Computed values

bare β-Si3N4(0001), etch step *NH2 + *NH → *N + NH3(g) (NH3 forming from NH2 and a neighbouring NH; once the site has reacted with 3 HBr), 1.50 nm² cell | r2SCAN+rVV10 (remark: the surface is metastable, as it has a lower form) | outward dipole moment of the cell at the TS relative to the unreacted surface -0.06 e Å | E_HOMO of the reacted slab (E_vac = 0, any gas product removed) -6.31 eV | slab LUMO energy vs. vacuum after reaction, with any gas-phase product removed -4.22 eV | outward dipole difference per cell, μ_final − μ_initial, between the surfaces after and before the step, with any gaseous product desorbed -0.33 e Å
Si(110), with one H on each top Si atom, etch step (*Si)(*SiH)SiBr2 + HBr(g) → (*SiH)SiBr3 + *SiH (HBr breaking the Si-Si back bond; once the site has reacted with 1 HBr), 1.25 nm² cell | r2SCAN+rVV10 | outward dipole moment of the cell at the TS relative to the unreacted surface 0.30 e Å | Hirshfeld charge at the saddle point on the Br atom taking part in the reaction 0.09 e | Hirshfeld charge at the saddle point on the H atom taking part in the reaction 0.04 e | change in outward dipole moment per cell from the initial surface to the adsorbed products -0.05 e Å
bare amorphous InGaZnO4, etch step (*Br)(*OH)GaBr2 → the surface without it + GaBr3(g) (GaBr3 leaving; once the site has reacted with 3 HBr), at the Ga that starts bonded to O at 1.93, Br at 2.28, Br at 2.28 and Br at 2.39 Å, whose 1.93 Å bond breaks, 1.16 nm² cell | r2SCAN+rVV10 (remark: it's only for a move to another site; one patch of a glass that a learned potential made; the saddle may be that of another motion) | outward dipole moment of the cell at the TS relative to the unreacted surface 0.10 e Å
pristine AlN(11-20), reaction GeH4(g) → GeH3* + H* (dissociative adsorption; GeH3 goes to the N atom and H to the Al atom) at two bonded surface atoms (bare Al and bare N), 1.07 nm² surface cell | r2SCAN+rVV10 | outward dipole moment of the cell at the transition state relative to the unreacted surface 0.01 e Å | change in the cell's outward dipole with the products adsorbed, from the surface before the step 0.07 e Å
clean Si(001)-2×1, strained by +1.5% in its plane, neutral As atom on Si's site, 2.44 nm² surface cell | r2SCAN+rVV10 (remark: a carrier lies partly on the slab's underside; the reference's carrier lies at the surface, so it depends on that one's depth) | change in the cell's outward dipole (with As in the sixth atomic layer, from the slab with As in the ninth atomic layer) 0.30 e Å
(101) face of α-cristobalite (SiO2) bearing 4.9 single silanols (≡Si–OH) per square nanometre, reaction O-H* + AlBr3 → O-AlBr2* + HBr (first ligand exchange), 1.63 nm² surface cell | r2SCAN+rVV10 | shift in the cell's dipole toward the vacuum after the step and purge of any gaseous product, referenced to the pre-step surface -0.33 e Å
(111) surface of germanium with every outermost atom terminated by a single hydrogen atom, etch step (*Ge)2GeH2 → the surface without it + GeH2(g) (GeH2 leaving; once the site has reacted with 1 H2), 1.25 nm² supercell | r2SCAN+rVV10 (remark: includes the relief of any strain from the step before) | outward dipole difference per cell, μ_final − μ_initial, between the surfaces after and before the step, with any gaseous product desorbed -0.02 e Å
clean c(4×4)β-reconstructed AlAs(001) surface, reaction PH3(g) → PH2* + H* (dissociative adsorption) at the two atoms of one dimer (bare As and bare As), middle dimer in the block, 1.28 nm² in-plane cell | r2SCAN+rVV10 (remark: other bonds change too) | change in the cell's outward dipole with the products adsorbed, from the surface before the step 0.27 e Å